Relaxed structures from a DFT study of the reaction O-H* + O-Ta(OH)4* → (O)2Ta(OH)3* + H2O (condensation; following O-H* + TaCl5 → O-TaCl4* + HCl and then O-TaCl4* + H2O → O-TaCl3(OH)* + HCl and then O-TaCl3(OH)* + H2O → O-TaCl2(OH)2* + HCl and then O-TaCl2(OH)2* + H2O → O-TaCl(OH)3* + HCl and then O-TaCl(OH)3* + H2O → O-Ta(OH)4* + HCl; the grafted Ta is bonded to one O and two OH of the surface) on hydroxylated α-Al2O3(0001), with 15.3 bridging OH per nm²

They can include metastable forms, forms that only their symmetry keeps from distorting, and reference structures, such as a clean host or a free molecule. Many lattices were held, and may come from another functional. Learned potentials proposed many of the starting structures, and made any amorphous part.

A slab (49 Al, 22 H, 87 O and 1 Ta atoms), relaxed in r2SCAN+rVV10 with the first 35 atoms held:
159
Lattice="12.5758 0 0 -6.2879 10.891 0 0 0 22.5" pbc="T T F"
Al 0.001 0 6
Al 8.085 1.556 6
Al 3.594 3.112 6
Al -0.897 4.668 6
Al 7.187 6.224 6
Al 2.696 7.78 6
Al -1.796 9.335 6
O 11.002 0.59 6.137
O 1.299 1.069 6.137
O 3.871 1.453 6.137
O 6.511 2.146 6.137
O 9.383 2.625 6.137
O -0.621 3.009 6.137
O 2.019 3.702 6.137
O 4.892 4.181 6.137
O 7.464 4.565 6.137
O -2.472 5.258 6.137
O 0.401 5.737 6.137
O 2.972 6.121 6.137
O 5.612 6.814 6.137
O -4.091 7.293 6.137
O -1.519 7.677 6.137
O 1.121 8.369 6.137
O 3.994 8.848 6.137
O 6.565 9.233 6.137
O -3.37 9.925 6.137
O -0.498 10.404 6.137
O 2.074 10.788 6.137
Al 5.39 1.038 7.002
Al 0.899 2.594 7.002
Al 8.984 4.149 7.002
Al 4.492 5.705 7.002
Al 0.001 7.261 7.002
Al -4.49 8.817 7.002
Al 3.594 10.373 7.002
Al 2.694 0.517 7.279
Al 10.779 2.073 7.28
Al 6.291 3.63 7.279
Al 1.797 5.188 7.274
Al -2.695 6.744 7.278
Al 5.391 8.299 7.281
Al 0.9 9.855 7.279
O 4.276 0.068 8.28
O 6.788 0.559 8.279
O 9.6 0.933 8.279
O -0.215 1.621 8.281
O 2.296 2.113 8.273
O 5.11 2.487 8.279
O 7.87 3.177 8.281
O 10.38 3.669 8.277
O 0.614 4.045 8.276
O 3.381 4.732 8.272
O 5.891 5.225 8.278
O 8.702 5.598 8.28
O -1.118 6.292 8.274
O 1.398 6.786 8.274
O 4.21 7.154 8.276
O 6.971 7.846 8.279
O -3.095 8.339 8.276
O -0.287 8.714 8.278
O 2.478 9.403 8.28
O 4.991 9.894 8.28
O -4.776 10.266 8.278
Al 3.597 3.108 9.135
Al -0.905 4.667 9.143
Al 8.089 1.553 9.154
Al 7.19 6.224 9.152
Al 2.7 7.785 9.156
Al -1.804 9.337 9.153
Al 6.289 10.886 9.159
Al 5.39 1.034 9.613
Al 0.895 2.579 9.602
Al 8.982 4.149 9.613
Al 4.503 5.707 9.599
Al -0.009 7.282 9.592
Al -4.499 8.82 9.612
Al 3.595 10.369 9.616
O 2.213 3.598 10.433
O 0.199 5.646 10.432
O 2.97 6.332 10.436
O 8.364 0.123 10.463
O 11.187 0.481 10.47
O 1.113 0.956 10.463
O 3.862 1.673 10.459
O 6.697 2.032 10.468
O 9.202 2.524 10.471
O -0.61 3.237 10.463
O 4.7 4.076 10.47
O 7.462 4.787 10.465
O -2.28 5.14 10.474
O 5.8 6.7 10.462
O 8.297 7.184 10.459
O -1.526 7.897 10.46
O 1.306 8.247 10.465
O 3.801 8.732 10.466
O 6.56 9.454 10.469
O -3.186 9.812 10.466
O -0.682 10.292 10.465
Al 1.777 5.196 11.242
Al 2.692 0.51 11.414
Al 10.788 2.081 11.396
Al 6.294 3.626 11.394
Al -2.705 6.735 11.377
Al 5.383 8.293 11.411
Al 0.91 9.847 11.385
Al 12.55 0.014 11.73
Al 8.067 1.573 11.726
Al 3.581 3.104 11.693
Al -0.872 4.683 11.721
Al 7.159 6.244 11.719
Al 2.665 7.773 11.748
Al -1.814 9.356 11.72
O 4.223 7.31 12.536
O 6.941 0.434 12.604
O 9.613 1.121 12.573
O -0.408 1.55 12.625
O 2.416 2.028 12.551
H 0.362 2.148 12.627
O 5.111 2.654 12.557
O 7.661 3.097 12.629
O -1.987 3.573 12.633
O 0.688 4.32 12.597
O 3.195 4.643 12.634
O 6.029 5.11 12.604
H 3.95 5.271 12.645
O 8.704 5.765 12.568
O -1.303 6.233 12.615
O 1.62 6.604 12.639
H -0.604 6.916 12.559
O 6.769 7.763 12.624
O -2.948 8.22 12.593
H 7.518 8.384 12.644
O -0.27 8.849 12.556
O 2.262 9.308 12.62
O 5.126 9.781 12.602
O -4.771 10.438 12.576
O -2.225 10.866 12.626
H 4.8 0.608 12.674
H 8.41 3.719 12.66
H 3.035 9.899 12.66
H 7.323 0.147 13.439
H -1.562 3.267 13.441
H 6.401 4.83 13.444
H 9.767 1.377 13.483
H 2.51 2.029 13.51
H 5.249 2.858 13.482
H 8.835 6.054 13.473
H 4.258 7.326 13.498
H -2.597 7.976 13.453
H -0.073 9.061 13.47
H 5.444 9.481 13.457
H -4.583 10.687 13.482
Ta 1.595 5.279 14.055
H -0.754 5.885 14.377
O 2.118 3.627 15.015
O -0.001 5.723 14.984
O 2.994 6.316 14.981
H 1.523 3.302 15.697
H 3.461 5.886 15.703

A slab (49 Al, 22 H, 87 O and 1 Ta atoms), relaxed in r2SCAN+rVV10 with the first 35 atoms held:
159
Lattice="12.5758 0 0 -6.2879 10.891 0 0 0 22.5" pbc="T T F"
Al 0.001 0 6
Al 8.085 1.556 6
Al 3.594 3.112 6
Al -0.897 4.668 6
Al 7.187 6.224 6
Al 2.696 7.78 6
Al -1.796 9.335 6
O 11.002 0.59 6.137
O 1.299 1.069 6.137
O 3.871 1.453 6.137
O 6.511 2.146 6.137
O 9.383 2.625 6.137
O -0.621 3.009 6.137
O 2.019 3.702 6.137
O 4.892 4.181 6.137
O 7.464 4.565 6.137
O -2.472 5.258 6.137
O 0.401 5.737 6.137
O 2.972 6.121 6.137
O 5.612 6.814 6.137
O -4.091 7.293 6.137
O -1.519 7.677 6.137
O 1.121 8.369 6.137
O 3.994 8.848 6.137
O 6.565 9.233 6.137
O -3.37 9.925 6.137
O -0.498 10.404 6.137
O 2.074 10.788 6.137
Al 5.39 1.038 7.002
Al 0.899 2.594 7.002
Al 8.984 4.149 7.002
Al 4.492 5.705 7.002
Al 0.001 7.261 7.002
Al -4.49 8.817 7.002
Al 3.594 10.373 7.002
Al 2.694 0.517 7.279
Al 10.78 2.073 7.28
Al 6.291 3.631 7.279
Al 1.796 5.187 7.274
Al -2.695 6.744 7.279
Al 5.392 8.299 7.281
Al 0.899 9.856 7.279
O 4.276 0.069 8.28
O 6.788 0.562 8.278
O 9.601 0.933 8.277
O -0.213 1.618 8.28
O 2.297 2.112 8.272
O 5.109 2.489 8.279
O 7.871 3.179 8.282
O 10.381 3.67 8.278
O 0.614 4.043 8.272
O 3.38 4.734 8.274
O 5.891 5.225 8.28
O 8.702 5.598 8.281
O -1.119 6.293 8.272
O 1.397 6.786 8.272
O 4.209 7.154 8.277
O 6.973 7.844 8.281
O -3.094 8.338 8.278
O -0.288 8.714 8.278
O 2.479 9.404 8.279
O 4.991 9.892 8.279
O -4.774 10.263 8.278
Al 3.595 3.108 9.135
Al -0.902 4.668 9.14
Al 2.695 7.783 9.147
Al 8.089 1.556 9.153
Al 7.192 6.223 9.154
Al -1.804 9.339 9.154
Al -6.283 10.882 9.157
Al 5.389 1.038 9.614
Al 0.897 2.573 9.601
Al 8.985 4.152 9.616
Al 4.499 5.709 9.601
Al -0.015 7.281 9.593
Al -4.491 8.814 9.617
Al 3.596 10.371 9.611
O 2.212 3.597 10.429
O 0.196 5.638 10.418
O 2.962 6.338 10.442
O 8.366 0.13 10.458
O 11.19 0.474 10.466
O 1.117 0.95 10.462
O 3.863 1.675 10.462
O 6.696 2.039 10.47
O 9.204 2.525 10.47
O -0.611 3.227 10.457
O 4.696 4.081 10.474
O 7.464 4.79 10.469
O -2.279 5.139 10.48
O 5.799 6.701 10.464
O 8.306 7.182 10.473
O -1.523 7.896 10.467
O 1.304 8.259 10.459
O 3.806 8.732 10.462
O 6.563 9.448 10.47
O -3.182 9.809 10.47
O -0.679 10.297 10.46
Al 1.762 5.192 11.249
Al 2.699 0.506 11.421
Al 10.79 2.067 11.393
Al 6.29 3.633 11.401
Al -2.684 6.728 11.409
Al 5.386 8.287 11.414
Al 0.911 9.867 11.382
Al 12.557 0.005 11.726
Al 8.071 1.587 11.724
Al 3.574 3.11 11.691
Al -0.868 4.652 11.715
Al 7.163 6.244 11.717
Al 2.68 7.803 11.722
Al -1.798 9.344 11.719
O 4.199 7.297 12.543
O 6.944 0.454 12.605
O 9.611 1.11 12.569
O -0.408 1.534 12.619
O 2.426 2.024 12.554
H 0.359 2.134 12.636
O 5.1 2.677 12.563
O 7.661 3.105 12.631
O -1.985 3.544 12.633
O 0.697 4.308 12.577
O 3.148 4.684 12.609
O 6.023 5.12 12.601
O 8.692 5.774 12.602
O -1.26 6.202 12.567
O 1.543 6.663 12.606
H 0.632 7.026 12.598
O 6.764 7.759 12.63
O -2.928 8.215 12.613
O -0.245 8.881 12.567
O 2.275 9.328 12.607
O 5.126 9.773 12.597
H 3.042 9.927 12.647
O -4.768 10.434 12.584
O -2.216 10.856 12.624
H 4.806 0.6 12.676
H 8.404 3.731 12.674
H 3.9 5.316 12.664
H 7.502 8.394 12.651
H 7.337 0.169 13.435
H -1.554 3.239 13.439
H 6.384 4.843 13.448
H 9.774 1.369 13.477
H 2.462 2.029 13.52
H 5.244 2.843 13.495
H -1.274 6.11 13.528
H 8.749 6.132 13.49
H 4.229 7.321 13.506
H -2.577 8.037 13.488
H -0.095 9.165 13.471
H 5.436 9.489 13.461
H -4.599 10.708 13.487
Ta 1.638 4.908 14.204
O 1.998 3.413 15.045
O -0.002 5.58 15.048
O 2.996 6.128 14.96
H 3.486 5.758 15.7
H -0.253 5.257 15.917

A slab (49 Al, 22 H, 87 O and 1 Ta atoms), relaxed in r2SCAN+rVV10 with the first 35 atoms held:
159
Lattice="12.5758 0 0 -6.2879 10.891 0 0 0 22.5" pbc="T T F"
Al 0.001 0 6
Al 8.085 1.556 6
Al 3.594 3.112 6
Al -0.897 4.668 6
Al 7.187 6.224 6
Al 2.696 7.78 6
Al -1.796 9.335 6
O 11.002 0.59 6.137
O 1.299 1.069 6.137
O 3.871 1.453 6.137
O 6.511 2.146 6.137
O 9.383 2.625 6.137
O -0.621 3.009 6.137
O 2.019 3.702 6.137
O 4.892 4.181 6.137
O 7.464 4.565 6.137
O -2.472 5.258 6.137
O 0.401 5.737 6.137
O 2.972 6.121 6.137
O 5.612 6.814 6.137
O -4.091 7.293 6.137
O -1.519 7.677 6.137
O 1.121 8.369 6.137
O 3.994 8.848 6.137
O 6.565 9.233 6.137
O -3.37 9.925 6.137
O -0.498 10.404 6.137
O 2.074 10.788 6.137
Al 5.39 1.038 7.002
Al 0.899 2.594 7.002
Al 8.984 4.149 7.002
Al 4.492 5.705 7.002
Al 0.001 7.261 7.002
Al -4.49 8.817 7.002
Al 3.594 10.373 7.002
Al 2.695 0.52 7.277
Al 10.78 2.074 7.278
Al 6.29 3.632 7.278
Al 1.797 5.188 7.281
Al -2.695 6.741 7.277
Al 5.39 8.299 7.279
Al 0.901 9.854 7.28
O 4.278 0.066 8.285
O 6.787 0.556 8.28
O 9.601 0.931 8.276
O -0.214 1.625 8.275
O 2.298 2.119 8.276
O 5.106 2.484 8.278
O 7.866 3.176 8.277
O 10.378 3.67 8.27
O 0.616 4.048 8.282
O 3.376 4.736 8.279
O 5.887 5.227 8.273
O 8.697 5.599 8.271
O -1.11 6.291 8.28
O 1.397 6.782 8.282
O 4.207 7.155 8.278
O 6.97 7.847 8.276
O -3.092 8.335 8.275
O -0.282 8.71 8.279
O 2.481 9.401 8.28
O 4.993 9.898 8.277
O -4.771 10.268 8.274
Al 0.006 0.005 9.147
Al 8.089 1.554 9.15
Al 3.592 3.114 9.138
Al -0.906 4.666 9.148
Al 7.185 6.22 9.147
Al -1.794 9.326 9.146
Al 2.696 7.779 9.157
Al 5.389 1.033 9.609
Al 0.894 2.609 9.613
Al 8.979 4.148 9.605
Al 4.486 5.712 9.609
Al 0.003 7.257 9.611
Al -4.499 8.814 9.6
Al 3.602 10.376 9.609
O -0.636 3.234 10.446
O 4.716 4.071 10.448
O -2.287 5.155 10.439
O 8.291 7.184 10.45
O 8.369 0.121 10.46
O 11.196 0.492 10.47
O 1.118 0.975 10.45
O 3.862 1.676 10.469
O 6.692 2.024 10.467
O 9.19 2.512 10.453
O 2.205 3.596 10.481
O 7.46 4.787 10.455
O 0.211 5.637 10.49
O 2.973 6.342 10.471
O 5.799 6.705 10.459
O -1.518 7.894 10.473
O 1.307 8.261 10.464
O 3.817 8.745 10.462
O 6.567 9.467 10.451
O -3.18 9.806 10.45
O -0.678 10.29 10.475
Al 2.685 0.492 11.354
Al 10.779 2.083 11.389
Al 6.3 3.625 11.382
Al -2.723 6.724 11.37
Al 5.409 8.314 11.395
Al 0.923 9.847 11.371
Al 1.783 5.2 11.454
Al -0.012 0.035 11.718
Al 8.069 1.57 11.719
Al 3.602 3.156 11.682
Al -0.907 4.688 11.71
Al 7.146 6.247 11.715
Al 2.719 7.787 11.725
Al -1.818 9.35 11.711
O 10.497 3.575 12.533
O 4.26 7.325 12.549
O 4.076 0.002 12.605
O 6.947 0.42 12.606
H 4.84 0.608 12.609
O 9.614 1.113 12.574
O -0.359 1.58 12.621
O 5.108 2.648 12.562
O 7.66 3.093 12.616
H 8.413 3.711 12.617
O 0.619 4.19 12.606
O 3.199 4.657 12.611
O 6.034 5.102 12.599
O 8.678 5.762 12.554
O -1.39 6.18 12.635
O 1.646 6.662 12.647
O 6.779 7.777 12.612
O -2.961 8.228 12.575
H 7.535 8.391 12.637
O -0.277 8.832 12.607
O 2.279 9.313 12.611
O 5.153 9.796 12.603
O -4.756 10.474 12.553
O 2.457 2.042 12.65
H 3.92 5.311 12.654
H -0.791 6.933 12.698
H 3.032 9.93 12.653
H 0.842 7.146 12.851
H 7.362 0.15 13.432
H 2.968 1.645 13.373
H 6.429 4.828 13.431
H 9.789 1.368 13.483
H 5.252 2.929 13.467
H -1.952 3.484 13.49
H 8.863 6.011 13.46
H 4.381 7.521 13.479
H -2.691 8.003 13.468
H -0.159 9.225 13.477
H 5.523 9.54 13.453
H -4.697 10.789 13.475
Ta 0.644 2.707 13.841
H 2.51 4.25 14.351
O 1.188 1.042 14.824
O -0.885 3.182 14.947
O 2.026 3.589 14.883
H 1.786 1.17 15.566
H -0.772 3.814 15.662

A slab (49 Al, 22 H, 87 O and 1 Ta atoms), relaxed in r2SCAN+rVV10 with the first 35 atoms held:
159
Lattice="12.5758 0 0 -6.2879 10.891 0 0 0 22.5" pbc="T T F"
Al 0.001 0 6
Al 8.085 1.556 6
Al 3.594 3.112 6
Al -0.897 4.668 6
Al 7.187 6.224 6
Al 2.696 7.78 6
Al -1.796 9.335 6
O 11.002 0.59 6.137
O 1.299 1.069 6.137
O 3.871 1.453 6.137
O 6.511 2.146 6.137
O 9.383 2.625 6.137
O -0.621 3.009 6.137
O 2.019 3.702 6.137
O 4.892 4.181 6.137
O 7.464 4.565 6.137
O -2.472 5.258 6.137
O 0.401 5.737 6.137
O 2.972 6.121 6.137
O 5.612 6.814 6.137
O -4.091 7.293 6.137
O -1.519 7.677 6.137
O 1.121 8.369 6.137
O 3.994 8.848 6.137
O 6.565 9.233 6.137
O -3.37 9.925 6.137
O -0.498 10.404 6.137
O 2.074 10.788 6.137
Al 5.39 1.038 7.002
Al 0.899 2.594 7.002
Al 8.984 4.149 7.002
Al 4.492 5.705 7.002
Al 0.001 7.261 7.002
Al -4.49 8.817 7.002
Al 3.594 10.373 7.002
Al 2.695 0.517 7.276
Al 10.779 2.074 7.279
Al 6.291 3.632 7.278
Al 1.796 5.19 7.278
Al -2.693 6.742 7.279
Al 5.389 8.298 7.28
Al 0.9 9.854 7.279
O 4.275 0.07 8.283
O 6.786 0.562 8.278
O 9.599 0.933 8.277
O -0.214 1.621 8.281
O 2.296 2.114 8.277
O 5.105 2.488 8.279
O 7.868 3.179 8.279
O 10.383 3.669 8.277
O 0.614 4.041 8.282
O 3.375 4.733 8.274
O 5.889 5.226 8.275
O 8.701 5.598 8.276
O -1.112 6.29 8.28
O 1.399 6.78 8.277
O 4.208 7.154 8.278
O 6.973 7.847 8.278
O -3.092 8.34 8.273
O -0.281 8.713 8.273
O 2.481 9.403 8.276
O 4.991 9.893 8.274
O -4.774 10.27 8.28
Al 3.592 3.117 9.129
Al -1.789 9.33 9.146
Al 6.283 10.885 9.149
Al 8.088 1.557 9.152
Al -0.902 4.668 9.158
Al 7.188 6.221 9.151
Al 2.695 7.782 9.161
Al 5.395 1.04 9.607
Al 0.89 2.598 9.6
Al 8.982 4.153 9.609
Al 4.495 5.717 9.608
Al 0.006 7.262 9.61
Al -4.495 8.81 9.603
Al 3.587 10.368 9.611
O 1.314 8.261 10.449
O 8.358 0.129 10.458
O 11.186 0.475 10.465
O 1.114 0.976 10.473
O 3.858 1.681 10.466
O 6.687 2.044 10.47
O 9.192 2.521 10.46
O -0.62 3.218 10.474
O 2.201 3.584 10.472
O 4.707 4.082 10.456
O 7.465 4.793 10.462
O -2.278 5.137 10.463
O 0.212 5.616 10.46
O 2.971 6.327 10.458
O 5.809 6.705 10.458
O 8.315 7.185 10.453
O -1.514 7.905 10.456
O 3.808 8.74 10.459
O 6.567 9.461 10.46
O -3.183 9.808 10.456
O -0.686 10.301 10.463
Al 2.692 0.5 11.33
Al 10.757 2.066 11.383
Al 6.301 3.648 11.413
Al 1.791 5.203 11.371
Al -2.674 6.737 11.381
Al 5.388 8.287 11.411
Al 0.912 9.846 11.384
Al 8.049 1.582 11.721
Al 3.624 3.153 11.669
Al -0.897 4.674 11.74
Al 7.192 6.256 11.715
Al 2.704 7.789 11.742
Al -1.812 9.361 11.719
Al 6.259 10.881 11.72
H 0.286 2.177 12.478
O 1.528 6.678 12.537
O -4.746 10.484 12.548
O 4.061 0.028 12.6
O 6.926 0.446 12.596
H 4.845 0.611 12.609
O 9.592 1.108 12.571
O -0.423 1.53 12.615
O 5.118 2.686 12.57
O 7.667 3.111 12.622
O -2.034 3.548 12.609
H 8.42 3.728 12.648
O 6.025 5.156 12.581
O 8.726 5.769 12.556
O -1.311 6.212 12.607
H -0.545 6.813 12.63
O 4.236 7.376 12.603
O 6.798 7.779 12.603
O -2.934 8.232 12.604
H 7.558 8.384 12.623
O -0.278 8.894 12.564
O 2.269 9.32 12.613
O 5.129 9.776 12.593
O 2.495 2.068 12.735
O 0.615 4.233 12.664
O 3.08 4.559 12.675
H 4.449 6.436 12.714
H 3.028 9.927 12.663
H 7.296 0.175 13.44
H 3.052 1.57 13.355
H -2.541 7.937 13.43
H 5.369 9.399 13.444
H 9.726 1.405 13.473
H 5.132 2.961 13.494
H -1.666 3.327 13.47
H 6.29 4.914 13.472
H 8.891 6.005 13.47
H 1.626 6.525 13.486
H -0.089 9.114 13.476
H -4.571 10.656 13.473
Ta 1.904 3.855 14.062
H 0.217 1.925 14.371
O 0.745 2.558 14.887
O 3.506 3.262 15.068
O 1.597 5.452 15.1
H 3.445 2.655 15.811
H 2.2 5.715 15.801

A slab (49 Al, 22 H, 87 O and 1 Ta atoms), relaxed in r2SCAN+rVV10 with the first 35 atoms held:
159
Lattice="12.5758 0 0 -6.2879 10.891 0 0 0 22.5" pbc="T T F"
Al 0.001 0 6
Al 8.085 1.556 6
Al 3.594 3.112 6
Al -0.897 4.668 6
Al 7.187 6.224 6
Al 2.696 7.78 6
Al -1.796 9.335 6
O 11.002 0.59 6.137
O 1.299 1.069 6.137
O 3.871 1.453 6.137
O 6.511 2.146 6.137
O 9.383 2.625 6.137
O -0.621 3.009 6.137
O 2.019 3.702 6.137
O 4.892 4.181 6.137
O 7.464 4.565 6.137
O -2.472 5.258 6.137
O 0.401 5.737 6.137
O 2.972 6.121 6.137
O 5.612 6.814 6.137
O -4.091 7.293 6.137
O -1.519 7.677 6.137
O 1.121 8.369 6.137
O 3.994 8.848 6.137
O 6.565 9.233 6.137
O -3.37 9.925 6.137
O -0.498 10.404 6.137
O 2.074 10.788 6.137
Al 5.39 1.038 7.002
Al 0.899 2.594 7.002
Al 8.984 4.149 7.002
Al 4.492 5.705 7.002
Al 0.001 7.261 7.002
Al -4.49 8.817 7.002
Al 3.594 10.373 7.002
Al 2.694 0.517 7.279
Al 10.779 2.073 7.281
Al 6.292 3.63 7.278
Al 1.796 5.188 7.275
Al -2.695 6.743 7.278
Al 5.391 8.299 7.28
Al 0.9 9.855 7.279
O 4.276 0.069 8.281
O 6.789 0.559 8.28
O 9.599 0.93 8.281
O -0.216 1.621 8.282
O 2.295 2.114 8.275
O 5.11 2.488 8.279
O 7.87 3.175 8.282
O 10.38 3.666 8.276
O 0.613 4.043 8.277
O 3.38 4.731 8.274
O 5.891 5.224 8.277
O 8.7 5.597 8.276
O -1.118 6.293 8.271
O 1.399 6.786 8.275
O 4.212 7.155 8.274
O 6.972 7.845 8.278
O -3.095 8.34 8.274
O -0.284 8.715 8.277
O 2.479 9.403 8.281
O 4.99 9.893 8.281
O -4.776 10.267 8.277
Al 3.598 3.107 9.135
Al -0.909 4.667 9.148
Al 8.089 1.552 9.157
Al 7.193 6.223 9.151
Al 2.701 7.785 9.154
Al -1.801 9.337 9.151
Al 6.289 10.887 9.157
Al 5.391 1.034 9.613
Al 0.89 2.583 9.605
Al 8.981 4.145 9.614
Al 4.507 5.705 9.594
Al -0.012 7.28 9.594
Al -4.496 8.818 9.61
Al 3.594 10.37 9.618
O 2.205 3.6 10.448
O 0.195 5.636 10.422
O 2.978 6.336 10.428
O 8.364 0.114 10.473
O 11.187 0.479 10.473
O 1.112 0.959 10.463
O 3.862 1.677 10.457
O 6.696 2.03 10.473
O 9.202 2.517 10.472
O -0.609 3.236 10.475
O 4.7 4.077 10.469
O 7.459 4.785 10.462
O -2.283 5.136 10.46
O 5.803 6.699 10.457
O 8.299 7.183 10.457
O -1.526 7.907 10.451
O 1.304 8.248 10.472
O 3.798 8.733 10.473
O 6.561 9.454 10.464
O -3.188 9.816 10.464
O -0.682 10.297 10.468
Al 1.768 5.212 11.238
Al 2.69 0.513 11.405
Al 10.79 2.081 11.409
Al 6.294 3.624 11.398
Al -2.694 6.734 11.373
Al 5.388 8.291 11.389
Al 0.905 9.842 11.394
Al 12.548 0.013 11.728
Al 8.07 1.572 11.728
Al 3.58 3.111 11.691
Al -0.885 4.69 11.736
Al 7.168 6.24 11.719
Al 2.657 7.752 11.746
Al -1.822 9.356 11.717
O 4.23 7.291 12.534
O 6.95 0.428 12.612
O 9.611 1.112 12.581
O -0.414 1.536 12.632
O 2.419 2.03 12.565
O 5.103 2.66 12.568
O 7.661 3.096 12.628
O -2.003 3.567 12.625
O 0.669 4.32 12.641
O 3.207 4.671 12.616
O 6.03 5.112 12.602
H 3.961 5.303 12.604
O 8.709 5.758 12.555
O -1.32 6.233 12.581
O 1.597 6.567 12.594
H -0.597 6.883 12.606
O 6.763 7.76 12.621
O -2.951 8.221 12.594
H 7.519 8.373 12.649
O -0.279 8.865 12.569
O 5.128 9.768 12.603
O -4.772 10.437 12.57
O -2.228 10.874 12.624
H 4.799 0.614 12.666
H 0.354 2.134 12.66
H 8.41 3.719 12.653
O 2.266 9.276 12.661
H 3.04 9.869 12.682
H 7.343 0.16 13.448
H -2.571 7.932 13.428
H 5.49 9.475 13.445
H 9.772 1.391 13.483
H 2.646 1.934 13.495
H 5.207 2.913 13.487
H -1.614 3.338 13.475
H 6.391 4.839 13.45
H 8.898 5.987 13.466
H 4.399 7.383 13.473
H -0.135 9.148 13.474
H -4.587 10.676 13.479
Ta 1.632 5.222 14.061
H 2.362 7.587 14.663
O 2.62 3.786 14.977
O 2.443 6.702 15.041
O 0.081 5.176 15.204
H 2.293 3.596 15.863
H 0.035 5.731 15.986
